Relaxed structures from a DFT study of interstitial O at the Ga core of the Lomer edge dislocation in GaAs (F-43m)

They can include metastable forms and reference structures, such as a clean host or a free molecule. Learned potentials proposed many of the starting structures, and made any amorphous part.

The defect in the dipole's cell (As280Ga280O, charge +1, net moment 0.6 μB), relaxed in r2SCAN:
561
Lattice="19.9079 -20.1493 -2.0116 19.9108 20.1493 1.9971 0 0 16.0337" pbc="T T T"
Ga 19.937 -18.003 -0.008
As 22.031 -16.561 -0.007
As 18.065 -16.506 -0.008
Ga 24.434 -12.288 -0.011
Ga 20.443 -12.249 -0.009
Ga 16.548 -12.136 -0.008
Ga 12.633 -11.971 -0.006
As 26.514 -10.891 -0.011
As 18.535 -10.751 -0.008
As 22.457 -10.815 -0.01
As 10.616 -10.666 -0.005
As 14.64 -10.671 -0.008
Ga 8.615 -6.674 -0.002
Ga 12.613 -6.675 -0.007
Ga 16.513 -6.562 -0.007
Ga 20.384 -6.48 -0.009
Ga 24.389 -6.474 -0.01
Ga 28.473 -6.385 -0.011
Ga 32.579 -6.385 -0.011
As 10.616 -5.379 -0.004
As 6.713 -5.22 -0.001
As 14.517 -5.22 -0.005
As 18.373 -5.039 -0.008
As 22.332 -5.03 -0.008
As 26.365 -4.978 -0.01
As 34.686 -4.979 -0.012
As 30.526 -4.858 -0.011
Ga 9.057 -1.218 -0.006
Ga 12.167 -1.224 -0.004
Ga 5.409 -0.828 -0.002
Ga 15.817 -0.83 -0.006
Ga 1.48 -0.745 -0.001
Ga 19.75 -0.746 -0.007
Ga 23.756 -0.7 -0.008
Ga 37.296 -0.699 -0.014
Ga 27.831 -0.621 -0.01
Ga 33.222 -0.62 -0.012
O 10.615 -0.327 -0.012
As 19.543 -19.403 1.997
Ga 18.289 -15.092 1.996
Ga 22.253 -15.139 1.997
As 20.325 -13.669 1.996
As 24.341 -13.736 1.996
As 16.475 -13.512 1.997
Ga 18.54 -9.359 1.996
Ga 22.463 -9.371 1.995
Ga 26.505 -9.401 1.994
Ga 10.616 -9.324 1.999
Ga 14.635 -9.328 1.997
As 8.604 -8.011 2.004
As 12.629 -8.012 1.999
As 16.587 -7.93 1.997
As 20.481 -7.901 1.996
As 24.472 -7.933 1.995
As 28.515 -7.882 1.994
Ga 10.609 -4.025 1.971
Ga 6.819 -3.864 2.008
Ga 14.406 -3.865 2.003
Ga 18.186 -3.634 2.001
Ga 22.15 -3.601 1.997
Ga 26.233 -3.523 1.995
Ga 34.82 -3.523 1.993
Ga 30.527 -3.365 1.994
As 8.776 -2.525 2.02
As 12.451 -2.527 2.025
As 5.085 -2.223 2.008
As 16.143 -2.222 2.006
As 20.072 -2.151 1.999
As 24.074 -2.119 1.997
As 36.977 -2.118 1.991
As 28.231 -2.023 1.995
As 32.822 -2.023 1.992
Ga 8.159 1.892 1.996
Ga 13.065 1.891 1.997
Ga 4.037 2.099 2.004
Ga 17.192 2.097 2.001
Ga 21.204 2.145 1.998
Ga 25.137 2.207 1.997
Ga 35.917 2.209 1.99
Ga 28.794 2.686 1.994
Ga 32.26 2.687 1.993
As 10.615 3.078 1.991
As 6.229 3.47 2.008
As 15.001 3.466 2.009
As 19.11 3.585 2.002
As 23.077 3.641 1.999
As 26.773 3.939 1.995
As 34.28 3.94 1.992
As 30.527 4.284 1.993
Ga 8.601 7.709 2
Ga 12.633 7.708 2
Ga 16.707 7.859 2
Ga 20.699 7.898 2
Ga 24.594 8.012 1.997
Ga 28.511 8.178 1.994
As 10.617 9.234 2
As 14.628 9.258 2
As 18.685 9.332 2
As 22.607 9.397 1.998
As 26.504 9.478 1.996
Ga 24.628 13.587 1.998
Ga 16.755 13.675 2
Ga 20.758 13.669 1.998
As 18.81 15.119 1.998
As 22.768 15.109 1.997
Ga 19.945 -18.002 4
As 22.039 -16.565 3.999
As 18.069 -16.508 4
Ga 24.433 -12.285 4
Ga 20.443 -12.248 4
Ga 16.549 -12.137 4.002
Ga 12.632 -11.971 4.003
As 26.515 -10.891 3.998
As 18.535 -10.75 4.001
As 22.456 -10.813 4
As 10.616 -10.664 4.004
As 14.64 -10.672 4.001
Ga 8.628 -6.661 4.003
Ga 12.599 -6.662 3.998
Ga 16.513 -6.563 4.002
Ga 20.384 -6.48 4.001
Ga 24.389 -6.474 3.999
Ga 28.473 -6.385 3.998
Ga 32.579 -6.385 3.998
As 10.616 -5.346 3.992
As 6.713 -5.223 4.01
As 14.517 -5.223 4.006
As 18.373 -5.041 4.004
As 22.332 -5.03 4.001
As 26.365 -4.978 3.999
As 34.687 -4.979 3.997
As 30.526 -4.859 3.998
Ga 9.394 -1.23 4.012
Ga 11.827 -1.231 4.014
Ga 5.533 -0.825 4.007
Ga 15.692 -0.825 4.003
Ga 1.525 -0.744 4.008
Ga 19.706 -0.744 4.002
Ga 23.74 -0.7 4
Ga 37.313 -0.699 3.995
Ga 27.826 -0.62 3.999
Ga 33.228 -0.62 3.996
As 7.734 0.521 4.005
As 13.493 0.518 4.007
As 3.662 0.694 4.007
As 17.568 0.693 4.004
As 21.598 0.746 4.002
As 25.631 0.82 4.001
As 35.423 0.821 3.994
As 29.284 1.348 3.998
As 31.77 1.349 3.997
Ga 10.616 4.615 3.99
Ga 6.397 4.913 4.006
Ga 14.833 4.911 4.007
Ga 18.887 5.008 4.006
Ga 22.854 5.056 4.003
Ga 26.682 5.311 4
Ga 34.373 5.312 3.996
Ga 30.528 5.583 3.997
As 8.582 6.203 4.004
As 12.65 6.203 4.004
As 16.798 6.41 4.008
As 20.817 6.477 4.005
As 24.668 6.637 4.001
As 28.518 6.844 3.999
As 32.536 6.845 3.996
Ga 10.618 10.739 4.004
Ga 14.638 10.748 4.004
Ga 18.679 10.777 4.005
Ga 22.602 10.79 4.003
Ga 26.508 10.822 4.001
As 16.671 12.215 4.004
As 20.661 12.247 4.003
As 24.556 12.219 4.002
As 12.628 12.267 4.005
Ga 18.994 16.549 4.004
Ga 22.954 16.515 4.005
As 21.07 17.998 4.003
As 19.546 -19.402 6.005
Ga 18.29 -15.093 6.004
Ga 22.257 -15.142 6.003
As 20.328 -13.672 6.003
As 24.347 -13.742 6.002
As 16.476 -13.513 6.006
Ga 18.538 -9.358 6.005
Ga 22.462 -9.368 6.003
Ga 26.506 -9.401 6.003
Ga 10.616 -9.321 6.007
Ga 14.631 -9.324 6.003
As 8.607 -8.005 6.007
As 12.626 -8.006 6.003
As 16.585 -7.929 6.006
As 20.479 -7.9 6.006
As 24.471 -7.933 6.003
As 28.515 -7.881 6.002
Ga 10.609 -4.028 6.007
Ga 6.833 -3.859 6.012
Ga 14.391 -3.858 6.006
Ga 18.172 -3.626 6.006
Ga 22.142 -3.598 6.004
Ga 26.229 -3.523 6.003
Ga 34.824 -3.523 6.001
Ga 30.527 -3.365 6.002
As 8.785 -2.514 6.009
As 12.439 -2.515 6.013
As 5.107 -2.214 6.012
As 16.121 -2.213 6.009
As 20.059 -2.148 6.006
As 24.067 -2.117 6.005
As 36.983 -2.117 5.999
As 28.228 -2.023 6.003
As 32.824 -2.023 6.001
Ga 8.18 1.907 6.008
Ga 13.045 1.906 6.009
Ga 4.049 2.098 6.011
Ga 17.181 2.097 6.007
Ga 21.197 2.146 6.006
Ga 25.134 2.208 6.005
Ga 35.92 2.209 5.998
Ga 28.794 2.686 6.002
Ga 32.26 2.686 6.001
As 10.615 3.099 6.006
As 6.237 3.464 6.007
As 14.993 3.461 6.009
As 19.101 3.582 6.008
As 23.073 3.64 6.007
As 26.772 3.938 6.003
As 34.282 3.939 6
As 30.527 4.284 6.001
Ga 8.602 7.71 6.008
Ga 12.631 7.709 6.008
Ga 16.708 7.862 6.011
Ga 20.699 7.899 6.009
Ga 24.594 8.012 6.006
Ga 28.511 8.178 6.003
As 10.617 9.235 6.009
As 14.627 9.258 6.009
As 18.685 9.333 6.01
As 22.607 9.398 6.007
As 26.504 9.477 6.005
Ga 24.628 13.586 6.007
Ga 16.755 13.675 6.009
Ga 20.758 13.669 6.008
As 18.811 15.119 6.008
As 22.769 15.108 6.009
Ga 19.945 -18.002 8.009
As 22.039 -16.565 8.007
As 18.07 -16.508 8.008
Ga 24.433 -12.286 8.005
Ga 20.442 -12.248 8.006
Ga 16.546 -12.134 8.009
Ga 12.632 -11.97 8.011
As 26.514 -10.891 8.006
As 18.534 -10.751 8.008
As 22.456 -10.814 8.005
As 10.616 -10.663 8.012
As 14.638 -10.668 8.009
Ga 8.625 -6.668 8.015
Ga 12.602 -6.669 8.009
Ga 16.507 -6.559 8.009
Ga 20.379 -6.477 8.009
Ga 24.387 -6.473 8.007
Ga 28.473 -6.384 8.007
Ga 32.58 -6.385 8.006
As 10.615 -5.36 8.012
As 6.719 -5.221 8.015
As 14.51 -5.22 8.011
As 18.366 -5.036 8.01
As 22.328 -5.028 8.008
As 26.363 -4.978 8.007
As 34.688 -4.978 8.005
As 30.526 -4.858 8.006
Ga 9.393 -1.237 8.012
Ga 11.829 -1.238 8.014
Ga 5.542 -0.821 8.015
Ga 15.684 -0.821 8.011
Ga 1.531 -0.742 8.016
Ga 19.7 -0.742 8.01
Ga 23.737 -0.698 8.009
Ga 37.316 -0.698 8.003
Ga 27.825 -0.62 8.007
Ga 33.229 -0.62 8.004
As 7.741 0.526 8.013
As 13.486 0.524 8.015
As 3.667 0.696 8.015
As 17.562 0.694 8.012
As 21.594 0.746 8.01
As 25.629 0.82 8.009
As 35.425 0.821 8.002
As 29.284 1.348 8.006
As 31.77 1.349 8.005
Ga 10.616 4.627 8.013
Ga 6.402 4.904 8.013
Ga 14.828 4.902 8.014
Ga 18.883 5.005 8.012
Ga 22.852 5.055 8.011
Ga 26.682 5.311 8.007
Ga 34.373 5.312 8.004
Ga 30.528 5.583 8.005
As 8.582 6.205 8.013
As 12.65 6.205 8.013
As 16.793 6.404 8.014
As 20.814 6.475 8.012
As 24.667 6.636 8.01
As 28.518 6.844 8.007
As 32.536 6.845 8.004
Ga 10.618 10.739 8.014
Ga 14.637 10.748 8.014
Ga 18.681 10.779 8.014
Ga 22.603 10.79 8.011
Ga 26.512 10.825 8.007
As 16.671 12.215 8.013
As 20.662 12.248 8.013
As 24.557 12.219 8.011
As 12.628 12.268 8.013
Ga 22.968 16.523 8.011
Ga 19.001 16.551 8.011
As 21.082 18.001 8.01
As 19.543 -19.403 10.013
Ga 18.288 -15.092 10.011
Ga 22.253 -15.139 10.01
As 20.325 -13.669 10.01
As 24.341 -13.736 10.008
As 16.475 -13.511 10.012
Ga 18.538 -9.359 10.012
Ga 22.462 -9.371 10.01
Ga 26.505 -9.401 10.011
Ga 10.615 -9.322 10.017
Ga 14.631 -9.324 10.014
As 8.607 -8.005 10.022
As 12.626 -8.006 10.017
As 16.585 -7.93 10.012
As 20.48 -7.901 10.011
As 24.471 -7.934 10.011
As 28.514 -7.882 10.01
Ga 10.61 -4.029 10.017
Ga 6.834 -3.858 10.019
Ga 14.391 -3.858 10.013
Ga 18.171 -3.625 10.013
Ga 22.142 -3.598 10.012
Ga 26.229 -3.523 10.011
Ga 34.824 -3.523 10.009
Ga 30.527 -3.365 10.01
As 8.786 -2.513 10.014
As 12.439 -2.514 10.017
As 5.107 -2.214 10.018
As 16.12 -2.213 10.015
As 20.059 -2.148 10.013
As 24.068 -2.117 10.012
As 36.983 -2.117 10.007
As 28.228 -2.023 10.011
As 32.824 -2.023 10.009
Ga 8.181 1.908 10.019
Ga 13.045 1.907 10.019
Ga 4.049 2.098 10.02
Ga 17.181 2.097 10.016
Ga 21.197 2.146 10.014
Ga 25.134 2.208 10.013
Ga 35.92 2.209 10.006
Ga 28.794 2.686 10.01
Ga 32.26 2.686 10.009
As 10.615 3.1 10.02
As 6.237 3.464 10.019
As 14.993 3.46 10.02
As 19.101 3.582 10.017
As 23.073 3.639 10.015
As 26.772 3.938 10.011
As 34.281 3.939 10.008
As 30.527 4.283 10.009
Ga 8.602 7.709 10.019
Ga 12.631 7.709 10.019
Ga 16.708 7.861 10.016
Ga 20.7 7.899 10.015
Ga 24.596 8.015 10.013
Ga 28.512 8.179 10.011
As 10.617 9.235 10.018
As 14.627 9.257 10.017
As 18.685 9.332 10.016
As 22.608 9.397 10.014
As 26.506 9.481 10.012
Ga 24.634 13.589 10.014
Ga 16.757 13.676 10.017
Ga 20.763 13.672 10.016
As 18.814 15.12 10.015
As 22.775 15.111 10.014
Ga 19.937 -18.003 12.017
As 22.03 -16.561 12.013
As 18.065 -16.506 12.015
Ga 24.433 -12.288 12.015
Ga 20.442 -12.249 12.016
Ga 16.548 -12.137 12.017
Ga 12.632 -11.971 12.019
As 26.514 -10.891 12.015
As 18.535 -10.75 12.017
As 22.456 -10.814 12.015
As 10.616 -10.665 12.021
As 14.64 -10.672 12.016
Ga 8.627 -6.662 12.026
Ga 12.6 -6.662 12.021
Ga 16.513 -6.563 12.015
Ga 20.384 -6.48 12.015
Ga 24.389 -6.474 12.015
Ga 28.473 -6.385 12.014
Ga 32.579 -6.385 12.014
As 10.615 -5.347 12.032
As 6.712 -5.223 12.02
As 14.517 -5.223 12.016
As 18.373 -5.041 12.014
As 22.331 -5.03 12.015
As 26.365 -4.978 12.015
As 34.687 -4.979 12.013
As 30.526 -4.859 12.014
Ga 9.395 -1.233 12.014
Ga 11.828 -1.233 12.015
Ga 5.535 -0.823 12.023
Ga 15.691 -0.823 12.019
Ga 1.525 -0.745 12.025
Ga 19.706 -0.745 12.019
Ga 23.74 -0.7 12.017
Ga 37.313 -0.699 12.011
Ga 27.826 -0.621 12.015
Ga 33.227 -0.62 12.013
As 7.736 0.521 12.021
As 13.492 0.519 12.022
As 3.662 0.694 12.023
As 17.568 0.693 12.02
As 21.598 0.746 12.018
As 25.631 0.82 12.017
As 35.423 0.821 12.01
As 29.284 1.348 12.014
As 31.77 1.349 12.013
Ga 10.616 4.616 12.037
Ga 6.396 4.914 12.02
Ga 14.834 4.911 12.021
Ga 18.887 5.008 12.019
Ga 22.854 5.056 12.018
Ga 26.682 5.311 12.015
Ga 34.372 5.312 12.011
Ga 30.527 5.583 12.013
As 8.582 6.203 12.023
As 12.65 6.202 12.023
As 16.798 6.409 12.02
As 20.817 6.477 12.02
As 24.668 6.637 12.016
As 28.518 6.845 12.014
As 32.536 6.845 12.012
Ga 10.618 10.739 12.022
Ga 14.638 10.748 12.021
Ga 18.68 10.777 12.02
Ga 22.603 10.789 12.019
Ga 26.511 10.825 12.018
As 16.672 12.215 12.02
As 20.662 12.246 12.018
As 24.557 12.219 12.017
As 12.628 12.267 12.021
Ga 22.968 16.523 12.018
Ga 19.001 16.551 12.019
As 21.082 18.001 12.017
As 19.511 -19.398 14.021
Ga 18.289 -15.093 14.021
Ga 22.254 -15.142 14.02
As 20.326 -13.671 14.02
As 24.345 -13.742 14.019
As 16.475 -13.512 14.022
Ga 18.539 -9.358 14.021
Ga 22.462 -9.37 14.019
Ga 26.505 -9.401 14.019
Ga 10.616 -9.323 14.025
Ga 14.635 -9.327 14.02
As 8.604 -8.011 14.026
As 12.629 -8.011 14.021
As 16.586 -7.929 14.021
As 20.48 -7.901 14.02
As 24.471 -7.933 14.019
As 28.515 -7.882 14.019
Ga 6.818 -3.866 14.024
Ga 14.408 -3.866 14.019
Ga 18.186 -3.634 14.017
Ga 22.15 -3.601 14.02
Ga 26.233 -3.524 14.019
Ga 34.82 -3.524 14.017
Ga 30.527 -3.365 14.018
As 8.774 -2.528 14.002
As 12.452 -2.529 14.005
As 5.085 -2.223 14.02
As 16.142 -2.222 14.017
As 20.071 -2.152 14.021
As 24.074 -2.119 14.02
As 36.977 -2.119 14.015
As 28.231 -2.023 14.019
As 32.822 -2.023 14.017
Ga 8.159 1.893 14.03
Ga 13.063 1.891 14.031
Ga 4.037 2.099 14.026
Ga 17.192 2.097 14.022
Ga 21.204 2.146 14.022
Ga 25.138 2.208 14.022
Ga 35.917 2.209 14.015
Ga 28.795 2.686 14.018
Ga 32.26 2.687 14.017
As 10.614 3.079 14.037
As 6.229 3.47 14.018
As 15 3.465 14.02
As 19.11 3.585 14.023
As 23.078 3.642 14.022
As 26.773 3.94 14.019
As 34.28 3.94 14.016
As 30.527 4.284 14.018
Ga 8.601 7.708 14.027
Ga 12.632 7.708 14.027
Ga 16.707 7.86 14.026
Ga 20.699 7.898 14.024
Ga 24.594 8.012 14.021
Ga 28.511 8.178 14.019
As 10.617 9.234 14.026
As 14.628 9.257 14.026
As 18.685 9.332 14.025
As 22.607 9.397 14.023
As 26.503 9.477 14.02
Ga 24.628 13.585 14.021
Ga 16.755 13.675 14.024
Ga 20.758 13.668 14.022
As 18.811 15.119 14.022
As 22.768 15.107 14.018
Ga 10.61 -4.026 14.053
As 7.504 0.585 16.029
As 13.723 0.583 16.032
As 3.578 0.711 16.032
As 17.651 0.709 16.029
As 21.629 0.75 16.027
As 25.641 0.822 16.026
As 35.411 0.823 16.019
As 29.285 1.35 16.023
As 31.769 1.35 16.022
Ga 10.616 4.617 16.032
Ga 6.399 4.903 16.03
Ga 14.831 4.901 16.03
Ga 18.886 5.006 16.029
Ga 22.854 5.055 16.027
Ga 26.682 5.311 16.024
Ga 34.373 5.312 16.02
Ga 30.527 5.583 16.022
As 8.582 6.202 16.03
As 12.65 6.201 16.03
As 16.795 6.404 16.03
As 20.816 6.476 16.029
As 24.667 6.636 16.026
As 28.518 6.844 16.024
As 32.536 6.845 16.021
Ga 10.618 10.739 16.03
Ga 14.638 10.748 16.03
Ga 18.68 10.777 16.029
Ga 22.603 10.79 16.027
Ga 26.508 10.822 16.024
As 16.671 12.215 16.029
As 20.661 12.247 16.027
As 24.556 12.219 16.026
As 12.628 12.267 16.03
Ga 18.993 16.549 16.026
Ga 22.954 16.515 16.022
As 21.069 17.997 16.024
